DFT results

| Formula | Symmetry | System | Theory | Remark | Surface energy [J/m^2] |
|---|---|---|---|---|---|
| Hg2ZnTe3 | P3m1 | (11-20) surface, 9.0 Å film | OFR2 | doubtful: it includes the strain energy of another functional's geometry | 0.19 |